Calculated properties

Zn4SeS3 [P-43m], hafnium replacing zinc, an ordered alloy by r2SCAN meta-GGA => nearest-neighbour Hf–S distance, charge state 0 2.42 Å, displacement of Hf from the lattice site in charge state 0 0.39 Å